{"compound": "orthorhombic CaTe2O5", "space_group": "Pbcn", "method": "r²SCAN", "elastic tensor component C44 [GPa]": 14.9, "elastic tensor component C55 [GPa]": 41.6, "elastic tensor component C66 [GPa]": 22.5}
{"compound": "triclinic C12H23Al2NO", "space_group": "P-1", "method": "r²SCAN+rVV10", "magnitude of the O quadrupole coupling constant [MHz]": 12.0, "max. NQR freq. (O) [MHz]": 3.33}